{"formula": "monoclinic YSc₂AlN₄", "sg": "P2/m, no. 10", "xc": "SevenNet-l3i5 (machine-learned potential)", "remark": "doubtful: the cell and its end members may not have kept one structure", "energy of mixing from YSc3N4 and YAl3N4 in the Cmmm structure [meV/atom]": 79.55}
{"formula": "orthorhombic YScAl₂N₄", "sg": "Cmmm, no. 65", "xc": "HSE03", "remark": "doubtful: it includes the strain energy of another functional's geometry", "energy of mixing from YSc3N4 and YAl3N4 in the Cmmm structure [meV/atom]": 172.4}